hybrid DFT (HSE06) gives CrTlF3 (P4/mbm) a largest sphere-integrated Cr moment magnitude of 3.11 Bohr magnetons. hybrid DFT (HSE06) gives RuOBrCl (Imm2) a largest sphere-integrated Ru moment magnitude of 0.79 Bohr magnetons. hybrid DFT (HSE06) gives SrFeCmO4 (I4mm) a max abs(m_Cm) within atomic spheres of 6.41 Bohr magnetons, a largest sphere-integrated Fe moment magnitude of 3.90 Bohr magnetons and a largest sphere-integrated O moment magnitude of 0.10 Bohr magnetons. hybrid DFT (HSE06) predicts that CrSrNaO4 (P2_1/m) has a largest sphere-integrated Cr moment magnitude of 0.76 Bohr magnetons. hybrid DFT (HSE06) gives Cr2SiO6 (Pnnm) a largest sphere-integrated Cr moment magnitude of 1.79 Bohr magnetons. hybrid DFT (HSE06) predicts that CrNiAsO6 (P4_2nm) has a largest sphere-integrated Cr moment magnitude of 1.70 Bohr magnetons and a largest sphere-integrated Ni moment magnitude of 1.01 Bohr magnetons. hybrid DFT (HSE06) predicts that VZrSr2O6 (P-1) has a largest sphere-integrated V moment magnitude of 0.77 Bohr magnetons. hybrid DFT (HSE06) predicts that Cu3Na4RbF12 (Im-3) has a largest sphere-integrated Cu moment magnitude of 0.61 Bohr magnetons.